Within HSE06 on r2SCAN geometries, a Zn atom (neighbours O at 1.93, 1.94 and 2.01 Å; nearest metal Ga at 2.71 Å; 2.25 Å from the defect) at an O vacancy holding one H (charge 0; as H on metal; the missing O was bonded to 1 In, 1 Ga and 1 Zn; nearest metals Ga at 1.3 Å, Zn at 2.2 Å, In at 2.3 Å, In at 3.1 Å and Ga at 3.5 Å) in amorphous InGaZnO4 (cooled at 270 K/ps) (remark: not checked against measurements; a learned potential made the glass; it may ionize in a larger cell; the isotropic part lacks core polarization; this form is never the stable one in HSE06) is found to have a ⁶⁷Zn isotropic hyperfine parameter A_iso of 125 MHz, a ⁶⁷Zn HFC tensor principal value of least magnitude of 114 MHz, a ⁶⁷Zn hyperfine principal value (intermediate in magnitude) of 118 MHz and a ⁶⁷Zn hyperfine tensor eigenvalue of greatest magnitude of 142 MHz.
Within scalar-relativistic CCSD(T), a single gas-phase pair of neutral Ta and Pb atoms (lowest electronic state found, unrestricted calculation) (remark: less sure, as one determinant describes the pair poorly; unlike r2SCAN's) is found to have a number of unpaired electrons (n_α − n_β) at r = 1.6 Å of 1.
Sn at the Ga position paired with H at an interstitial site (Sn_{Ga}–H_{i}) in alpha-GaN (total magnetic moment 0 μB for q = +2 and 1 μB for q = +1, metastable configuration at q = +2) was studied in HISS (remark: one charge is never the lowest (negative U); the pair isn't bound at some charges; one vibration describes it poorly; such values missed their lab check), where its Huang–Rhys factor in charge state +2, starting from the geometry of charge state +1 equals 35, its effective vibrational energy ħΩ of the charge +2 state along the +2/+1 configuration coordinate equals 44 meV, its effective vibrational energy ħΩ of the charge +1 state along the +2/+1 configuration coordinate equals 50 meV and its full width at half maximum of the emission band at 0 K for hole capture at charge +1 equals 0.39 eV.
A B atom (in B2H6; bonded to 3 H, and to O of the surface) of reacted B2H6 (rearranged) on fluorinated wurtzite ZnO(10-10), with 11.9 F per nm² (coverage 0.75 per nm²) was studied in PBEsol ΔSCF on r2SCAN+rVV10 geometries (remark: not checked against measurements; the surface is metastable, as it has a lower form; other products may be lower), where its B 1s binding energy shift relative to B bonded to 4 H and B in gas-phase B2H6 equals -0.35 eV.